DFT results

SnGe$_3$SeTe$_3$ (Pm) | r2SCAN+rVV10 | softest optical mode frequency at q = 0 (negative if unstable): 24.72 cm^-1
In$_3$Al$_2$P$_3$As$_2$ (Imm2), -1% biaxial strain in the (001) plane | HSE06 | calculated minimum vertical band gap: 1.607 eV | E$_{strain}$: 1.638 meV per atom | avg. in-plane stress (+ = tension): -1.082 GPa
MgZn$_2$Se$_2$Te (Imm2) | r2SCAN (remark: without LO-TO splitting) | highest phonon wavenumber at q = 0 (without LO–TO splitting): 281 cm^-1
YAgNiGe$_2$ (I$\bar{4}$m2) | PBEsol | softest optical mode frequency at q = 0 (negative if unstable): 75.61 cm^-1 | phonon contribution to the basal-plane electrical resistivity at 300 K: 20.35 uOhm cm | e-ph resistivity at 300 K (I ∥ c): 10.59 uOhm cm | total EPC strength λ: 0.317 | electronic MFP λ$_e$ (T = 300 K): 8.819 nm